{"formula": "(OH + H)/Si(100)-(2×1) with one pair on every dimer and all pairs oriented alike along the row", "case": "band of the symmetric Hf-Cl stretch of Cl bonded to Hf (mixed with the motion of the slab's own bonds; one mode per cell) at the reacting site after the step O-H* + O-HfCl3* → (O)2HfCl2* + HCl (earlier: HfCl4 binds at O-H and loses Cl as HCl), cell area 1.2 nm²", "xc": "rev-vdW-DF2", "remark": "the product may have lower forms; less sure, as it couples to atoms that were held", "harmonic wavenumber [cm-1]": 363}
{"formula": "alpha-cristobalite SiO2 (101) surface carrying 4.9 × 10¹⁴ single silanols/cm²", "case": "band of the symmetric C-H stretch of CH3 bonded to O (3 modes per cell) at the reacting site before the step O-Hf(OMe)3* + H2S → O-Hf(OMe)2(SH)* + MeOH (earlier: Hf(OMe)4 monomer binds at O-H and loses OMe as MeOH), cell area 1.6 nm²", "xc": "r²SCAN+rVV10", "remark": "such values missed their lab check in r2SCAN+rVV10", "harmonic wavenumber (intensity-weighted mean) [cm-1]": 2987, "anharmonic wavenumber (Morse estimate) [cm-1]": 2855, "harmonic wavenumber with D in place of H [cm-1]": 2138}
{"formula": "hydroxylated monoclinic HfO2(-111), with 2.3 terminal OH and 2.3 bridging OH per nm²", "case": "band of the bend of OH bonded to two Hf (the lower in wavenumber of 2 such; one mode per cell) at the reacting site before the step O-H* + AlMe3 → O-AlMe2* + CH4, 1.3 nm² cell", "xc": "r²SCAN+rVV10", "remark": "such values missed their lab check in r2SCAN+rVV10", "harmonic wavenumber [cm-1]": 943, "harmonic wavenumber with D in place of H [cm-1]": 686}
{"formula": "hydroxylated α-Al2O3(1-102), with 4.1 terminal OH and 4.1 bridging OH per nm²", "case": "gain peak (mostly the O-H stretch of hydrogen-bonded OH bonded to three Al; the lower in wavenumber of 2 such) in the infrared difference spectrum (after less before, reacting groups only, field normal to the surface, 20 cm-1 line width) of the step O-H* + HfCl4 → O-HfCl3* + HCl, 1.2 nm² cell", "xc": "r²SCAN+rVV10", "remark": "such values missed their lab check in r2SCAN+rVV10; the product may have lower forms", "harmonic wavenumber [cm-1]": 2707}
{"formula": "α-GaN", "case": "scandium-silicon pair (Sc_Ga–Si_Ga), charge +1, C1 symmetry, local vibrational mode: the 4th highest of 7, mainly a stretch of N-Si", "xc": "r2SCAN", "remark": "may lie within the host's longitudinal optical band", "harmonic wavenumber [cm-1]": 762, "harmonic wavenumber (³⁰Si in place of ²⁸Si at the defect's Si) [cm-1]": 757, "harmonic wavenumber (¹⁵N in place of ¹⁴N at an N 1.79 Å from the defect's Si) [cm-1]": 750}
{"formula": "pristine Ru(0001)", "case": "band of the antisymmetric C-H stretch of CH3 bonded to N (2 modes per cell) at the reacting site after the step SiMe3* → SiMe2* + Me* (earlier: SiMe3(NMe2) dissociates at its bond to NMe2), cell area 1.0 nm²", "xc": "r²SCAN+rVV10", "remark": "such values missed their lab check in r2SCAN+rVV10; the product may have lower forms", "harmonic wavenumber (intensity-weighted mean) [cm-1]": 3022, "anharmonic wavenumber (Morse estimate) [cm-1]": 2882, "harmonic wavenumber with D in place of H [cm-1]": 2239}
{"formula": "β-Si3N4(0001) functionalized with NH2 at 6.0/nm² and NH at 6.0/nm²", "case": "band of the rock of CH3 bonded to N (mixed with the N-C stretch of CH2 bonded to C and N; rock of CH3 bonded to C; the higher in wavenumber of 2 such; one mode per cell) at the reacting site after the step N-Hf(NH2)(NEtMe)2* + NH3 → N-Hf(NH2)2(NEtMe)* + HNEtMe (earlier: Hf(NEtMe)4 binds at N-H and loses NEtMe as HNEtMe, then NH3 replaces the grafted group's NEtMe with NH2, releasing HNEtMe), cell area 1.5 nm²", "xc": "PBEsol", "remark": "such values missed their lab check in r2SCAN+rVV10; the product may have lower forms", "harmonic wavenumber [cm-1]": 1210}
{"formula": "Ge(100)-(2×1), with one H on each dimer atom", "case": "band of the rock of CH3 bonded to N (mixed with the rock of CH3 bonded to C; rock of CH2 bonded to C and N; the higher in wavenumber of 2 such; one mode per cell) at the reacting site after the step Ge-H* + Hf(NEtMe)4 → Ge-NEtMe* + HfH(NEtMe)3, 1.3 nm² cell", "xc": "rev-vdW-DF2", "remark": "the product may have lower forms", "harmonic wavenumber [cm-1]": 1184}
{"formula": "a-InGaZnO4 surface at a coverage of 6.9 OH/nm²", "case": "band of the umbrella of CH3 bonded to Al (one mode per cell) at the reacting site before the step O-AlMe(OiPr)* + H2O → O-Al(OH)(OiPr)* + CH4 (earlier: AlMe2(OiPr) monomer binds at O-H and loses Me as CH4), cell area 1.2 nm²", "xc": "PBEsol", "remark": "such values missed their lab check in r2SCAN+rVV10; one small patch, and a learned potential made the glass", "harmonic wavenumber [cm-1]": 1155}
{"formula": "bare Rh(111)", "case": "band of the rock of NH2 bonded to N and Rh (mixed with the twist of NH2 bonded to N and Rh; bend of NH bonded to N and two Rh; one mode per cell) at the reacting site after the step N2H4 → NHNH2* + H* (N2H4 dissociates at a bond to H), 1.0 nm² cell", "xc": "r²SCAN+rVV10", "remark": "such values missed their lab check in r2SCAN+rVV10; the product may have lower forms", "harmonic wavenumber [cm-1]": 625, "harmonic wavenumber with D in place of H [cm-1]": 468}
{"formula": "4H-CSi", "case": "beryllium-fluorine pair (Be_Si–F_i), 4H polytype, charge 0, Cs symmetry, local vibrational mode: the only one", "xc": "HSE06 at r²SCAN's lattice", "remark": "may lie within the host's longitudinal optical band", "harmonic wavenumber [cm-1]": 1014}